According to r²SCAN, BaSBr (space group Immm) has a volume of 35.6 Å³/atom.